Within HSE06, a LaAuZnAs2(11-20) slab [P3m1] (8.6 Å slab) is found to have a theoretical direct band gap of 1.215 eV.
Within r2SCAN, Fe_Ti in TiRh3 [Pm-3m] (1/8 substitution) is found to have an average DOS within approximately ±0.4 eV of the Fermi level of 0.850 states/eV per atom, a near-E_F spin polarization of 2.10 %, a total spin magnetic moment of the cell of 3.027 μ_B and a maximum atom-resolved spin moment of 3.426 μ_B.
Within MACE-MPA-0+D3(BJ) (machine-learned potential), K4Si2As3P [Cm] is found to have an incompressibility of 33 GPa.
The (110) surface of BaGeAs2 [I-42d] (10.5 Å film) was studied in r2SCAN+D3(BJ)-ATM, where its theoretical E_gap equals 1.08 eV.
Au_Co (next to 6 Al and 6 Co) in TiCo2Al2 [R3m] (1/14 substitution) was studied in r2SCAN (remark: doubtful: it includes the strain energy of another functional's geometry), where its substitution energy equals -0.14 eV.
GaAl5As5Sb [P3m1] was studied in r2SCAN, where its unit-cell edge length a equals 4.072 Å and its c-axis length equals 19.96 Å.
Within PBEsol, Sr substituting for Ca in Ca2PdAl3 [P63/mmc] (1 in 12) is found to have a substitution energy of 0.46 eV.
The (110) surface of FeCo5Ga4 [P4/mmm] (8.0 Å film) was studied in HSE06, where its theoretical E_gap equals 0.00 eV.